Calculated properties

We ran r2SCAN+rVV10 on a surface W atom (bonded to 10 W, and to N of the adsorbate; 0.1 Å above the adsorbate-free surface's top heavy atom) beside intact adsorbed aniline on adsorbate-free W(110) (adsorbed at a surface density of 0.88 × 10¹⁴ per cm²) and found that its minimum bond distance r_min(W–W) is 2.74 angstrom, its W-W bond length (max) is 3.19 angstrom and its distance from surface W to the bonded N atom of the adsorbate is 2.28 angstrom.
When the reaction Co* + CH3COOH(g) → Co(CH3COO)(g) + 0.5 H2(g) at the added Co atom (originally bonded to 3 Co) on Co(0001) with an adatom (1.31 nm² cell) is calculated with RPBE//r2SCAN+rVV10 (remark: not checked against measurements; its electronic state is in doubt), the total reaction energy per atom removed is 2.49 eV.
When a surface O atom (bonded to H and 2 Al, and to Ga of the adsorbate; donating 2 H bonds to O; 0.2 Å above the adsorbate-free surface's top heavy atom) beside intact adsorbed GaCl3 on hydroxylated α-Al2O3(0001), with 15.3 bridging OH per nm² (coverage 0.73 per nm²) is calculated with PBEsol ΔSCF on r2SCAN+rVV10 geometries (remark: its lab check passed, but had no case like this), the O 1s XPS peak position on a binding-energy scale zeroed at the adsorbate-free surface's vacuum level and calibrated with one measured line is 536.65 eV and the O 1s core-level shift with respect to the substrate line is 2.31 eV.
When the band of the Si-H stretch of SiH bonded to three C (5 modes per cell) at the reacting site before the step Si-H* + HfCl4 → Si-HfCl3* + HCl on 4H-SiC(0001), with one H on each top Si atom (1.0 nm² cell) is calculated with r2SCAN+rVV10, the intensity-weighted mean harmonic frequency is 2189 1/cm, the Morse-estimated fundamental ν_01 is 2113 1/cm and the harmonic freq. (deuterated, H → D) is 1575 1/cm.
When the band of the rock of CH3 bonded to Si (mixed with the antisymmetric Si-C stretch of CH3 bonded to Si; the 2nd highest in wavenumber of 3 such; 2 modes per cell) at the reacting site after the step SiMe3(NMe2) → SiMe3* + NMe2* on bare m-HfO2(-111) (simulation cell of 1.3 nm²) is calculated with DFT (PBEsol) (remark: such values missed their lab check in r2SCAN+rVV10; the product may have lower forms), the intensity-weighted mean harmonic frequency is 731 1/cm.
We ran HSE06 on r2SCAN geometries on an In atom (bonded to 5 O at 2.08 to 2.20 Å) in a-InGaZnO4 at a low density of 4.75 g/cm³ (undefected host, quenched structure no. 8) (remark: such values missed their lab check, which had only other elements; a learned potential made the glass; the sign means little, as η is near 1) and found that its ¹¹⁵In quadrupolar coupling constant C_Q is -134 MHz.
When the Os(Zr) defect in monoclinic zirconium(IV) oxide [P2_1/c] (μ_tot(q = -1) = 1 μB, μ_tot(q = -2) = 0 μB) is calculated with HISS, the ΔQ in the one-dimensional configuration coordinate diagram (-1/-2) is 3.35 amu^½ Å and the largest atomic displacement between the -1 and -2 charge states is 0.19 angstrom.
We ran DD-RSH-CAM on the Ba(In) defect in zinc-blende indium monophosphide (remark: a charge may not be stable; this method missed its lab check on levels) and found that its zero-phonon transition energy for electron capture by the q = 0 defect is 0.76 eV, its Franck–Condon shift for electron capture at charge 0 is 0.37 eV, its average phonon energy ⟨ħω⟩ for electron trapping at a defect of charge 0 is 22 meV, its lower bound to the Huang-Rhys S factor for electron capture at a centre in charge state 0 is 16.7, its classical ΔE_b for nonradiative electron capture at charge 0 is 0.10 eV and its peak photon energy emitted if electron capture by the 0 charge state is radiative is 0.39 eV.
When the gas-phase dissociative ionization e⁻ + WCl6 → WCl5⁺ + Cl + 2 e⁻ is calculated with r2SCAN-D4//ωB97X-D3(BJ) (remark: not checked against measurements), the thermochemical threshold E_th(0 K) is 10.79 eV.
When the gas-phase reaction [AlHCl2]2 → 2 AlHCl2 is calculated with CCSD(T)//PBE0-D3(BJ) (remark: not checked against measurements), the dissociation enthalpy at 298 K is 122.1 kJ/mol.
When dichlorodimethylsilane adsorbed on bare Ru(0001) (1.01 nm² cell) is calculated with transition-state theory on r2SCAN+rVV10, the activation energy of non-dissociative desorption at 250 °C (Arrhenius) is 0.81 eV, the log10 of the desorption prefactor of the molecularly adsorbed species in s⁻¹ at 250 °C is 16.3, the log10 of the rate constant for non-dissociative desorption in s⁻¹ at 150 °C is 6.7, the log10 of the rate constant for non-dissociative desorption in s⁻¹ at 250 °C is 8.5, the log10 of the rate constant for non-dissociative desorption in s⁻¹ at 350 °C is 9.7 and the log10 of the rate constant for non-dissociative desorption in s⁻¹ at 450 °C is 10.6.
We ran rev-vdW-DF2 on dissociation of adsorbed CH3CCH2 into CH3CCH* and H* on Si-terminated C54 TiSi2(111) and found that its length of the breaking C-H bond in the transition state is 1.50 angstrom, its rigid-slab imaginary frequency at the first-order saddle point, given as a positive number is 725 1/cm, its Q_ads^TS (Bader, net) is -1.80 e and its change in forward activation energy on including zero-point energy is -0.14 eV.